DFT results

[rev-vdW-DF2//r²SCAN+rVV10] amorphous InGaZnO₄ with 7.7 oxygen atoms per nm² of its clean surface exchanged for fluorine at 2 F per O, reaction O(surface) + 2 HF(g) → 2 F(surface) + H2O(g), periodic surface cell, 1.16 nm² in area (remark: not checked against measurements; a rebuilt layer, which a real surface needn't reach; one patch of a glass that a learned potential made): coverage-averaged reaction energy, 0 → this coverage = -1.46 eV, average reaction energy from 6.0 per nm² to this coverage = -1.21 eV
[B2GP-PLYP-D3(BJ)//ωB97X-D3(BJ)] dissociation of an isolated SiH₂(AsH₃) molecule into SiH(AsH₃) and H⁻ upon capture of a free electron (remark: not checked against measurements): thermochemical reaction threshold ΔE(0 K) = 2.63 eV
[HSE06-D3(BJ)//r²SCAN+rVV10] amorphous Al₂O₃ surface bearing 7.2 OH groups per nm², tetrakis(dimethylamido)hafnium adsorbed on a full inhibitor layer of acetic acid (bound by AcOH + OH* → C2H3O2* + H2O; 5.4 per nm²), 1.11 nm² of surface per supercell (remark: not checked against measurements; one patch of a glass that a learned potential made; the reference layer relaxed to a lower form; the slab has a lower form): adsorption energy of the intact molecule, negative when bound = -0.92 eV
[r2SCAN] O₂Si in P3₁21, #152, trigonal α-quartz lattice, (0001)[1̄21̄0] shear loading, other strains unconstrained (remark: the indices depend on the axes' setting, which may be turned 180° about c from the usual one): strain energy at 1.4% shear strain = 0.4 meV per atom, strain energy at 3.5% shear strain = 2.5 meV per atom, strain energy at 7% shear strain = 9.7 meV per atom, strain energy at 10.5% shear strain = 21.7 meV per atom
[B2GP-PLYP-D3(BJ)//ωB97X-D3(BJ)] gaseous V(OH), name: hydroxovanadium (remark: the triplet is spin-contaminated, so the true gap may differ much): triplet energy relative to the quintet (without ZPE) = 0.49 eV
[LDA] o-HfO₂ (Pca21) with 12.5 cation % Al filled layer by layer into adjacent cation planes stacked along [001] and compensating vacancies at 3.12% of the O positions, σ = 0, Hf₂₈Al₄O₆₂ supercell (remark: not checked against measurements; uncertain, as one strain is very soft): bulk modulus (Voigt–Reuss–Hill average) = 206 GPa, VRH shear modulus = 90 GPa
[rev-vdW-DF2] HCN adsorbed on C49 TiSi₂(021) with Si termination (a < c < b setting) (remark: this method missed its lab check on binding energies): harmonic ΔG_ads at 200 °C, 10 Pa = -0.69 eV, harmonic ΔG_ads at 300 °C, 10 Pa = -0.43 eV, harmonic ΔG_ads at 400 °C, 10 Pa = -0.17 eV
[PBE0-D3(BJ)/SMD//B3LYP-D4] aqueous-phase silicon–nitrogen bond hydrolysis assisted by HF in silicon nitride modeled as the Si(OH)₃-N(SiH₃)₂ cluster, 3 additional explicit H₂O, etchant at 1 mol L⁻¹, associative reaction path (remark: this method missed its lab check): Gibbs free energy of the reactant complex relative to the separated reactants at 25 °C = 16.4 kJ/mol, Gibbs free energy of the first transition state (Si-O bond formation) relative to the separated reactants at 25 °C = 84.8 kJ/mol, ΔG(INT) vs. separated reactants (adduct, 25 °C) = 61.4 kJ/mol, product-complex free energy at 25 °C, referenced to the free reactants = -3.8 kJ/mol
[ωB97X-D3(BJ)] gaseous LaCl2I⁺, doublet, cation of: dichloroiodolanthanum: maximum Hirshfeld spin population on a single Cl atom = 0.24, Hirshfeld atomic spin population of iodine = 0.75
[PBE0-D3(BJ) on r²SCAN+rVV10 geometries] hydrogenated amorphous silicon carbonitride (SiCN:H) with 39% H (modelled as Si36N22C28H54), reaction Si-H + H2 → Si-H + H2 of one molecule with one Si-H bond, at one 1.49 Å bond picked as typical, with the attacked Si bonded to 1 H, 1 N and 2 C, and the leaving H to 1 Si (remark: barely checked against measurements; the glass is a bond-switching model; other bonds change too; probably about 0.2 eV too low, to judge by coupled cluster on molecules): reaction barrier measured from the free molecule and the empty glass = 2.44 eV, reaction barrier measured from the molecule's most stable state beside the bond = 2.47 eV
[CCSD(T)//ωB97X-D3(BJ)] the gas-phase dissociative ionization e⁻ + Hacnac → CH3NHC(CH)CH3 + CH3CO⁺ + 2 e⁻, parent molecule: 4-methylamino-3-penten-2-one: thermochemical reaction threshold ΔE(0 K) = 11.49 eV
[optB88-vdW//rev-vdW-DF2] cleavage of adsorbed cyclo[CH(SiH)CHCHCHCH] into adsorbed cyclopentadienyl and adsorbed SiH on the Si-terminated NiSi₂(111) surface (remark: not checked against measurements): reaction energy with each species adsorbed separately = 0.19 eV